First-principles data

When triclinic AgAu(SeO4)2 (space group No. 1) is calculated with r²SCAN+rVV10, the ρ is 5.76 g/cm3, the signed distance to the hull of all other phases (positive above) is 17 meV/atom and the cohesive energy is 3.42 eV atom⁻¹.

When orthorhombic Na2PtH2 (space group No. 71) is calculated with r2SCAN, the ρ is 5.85 g/cm3, the signed distance to the hull of all other phases (positive above) is 5 meV/atom, the cohesive energy is 2.88 eV atom⁻¹ and the Fermi-level density of states is 0.10 per eV per atom.